DFT results

r²SCAN+SOC predicts that Y3GaN (space group Pm-3m) (+1.6% uniaxial strain along [001]) has an average volume per atom of 21.5 Å^3/atom.
HSE06 gives WSrS4 (space group I41/a, tetragonal) an E_form of -1.03 eV/atom.
PBEsol predicts that InAu2AgSb2 (space group P-4m2, tetragonal) has an E_form of -0.05 eV/atom.
BLYP gives PbAu3Ba2 (space group Pmm2, orthorhombic) an average volume per atom of 32.4 Å^3/atom.
PBEsol predicts that Na2SrBiF (space group P4/mmm) (remark: doubtful: the gap is so narrow that the bands may be inverted) has an electron effective mass m* of 0.06 mₑ.
When InS (Pnnm) is measured, the band gap is 2.07 eV (β, orthorhombic, indirect). HSE06 predicts that InS (space group Pnnm, orthorhombic) has a calculated electronic band gap of 2.21 eV.
r2SCAN gives CuCo2Ni3 (space group P-3m1, trigonal) (same cell size and shape as Ti3Co2Cu) (remark: without LO-TO splitting) a highest Γ-point phonon frequency of 172 cm^-1.
r2SCAN predicts that Rb2SeCl4IBr (space group I4mm, tetragonal) (+2.4% (110) biaxial strain) has an average volume per atom of 32.8 Å^3/atom.